Calculated properties

crystal & symmetry & case & theory & formation energy [eV] \\
\hline
Si2GeN4 & Imma & neutral point defect V_Si (4-fold site), 28-atom cell, from the pure elements & GGA-PBE & 8.98 \\